Calculated properties

* AgNi2Sc3 (space group P4/mmm): r²SCAN heat of formation -0.42 eV per atom
* Ni2Mg2Si3 (space group C2/m), under uniaxial strain of +1% in the [100] direction: GGA-PBEsol average DOS within approximately ±0.2 eV of the Fermi level 0.299 states/eV per atom, strain energy 0.716 meV per atom, tension-positive uniaxial stress 1.737 GPa
* Ga2Al2ScN5 (space group I-4m2): r²SCAN heat of formation -1.26 eV per atom
* ordered Ga0.25Al0.75Sb (space group P-43m): GGA-PBEsol lowest Γ-point phonon frequency excluding acoustic modes (imaginary reported as negative) 54.92 1/cm, Δn (ne − no) 0.000